Simulation summary

Ir in Fm-3m, Al-C pair (Al on Ir's site and interstitial C), 108-site supercell, 2.18 Å apart, sharing 4 host neighbours, C beside 5 Ir
functional: r2SCAN
minimum C-Ir distance: 1.99 Å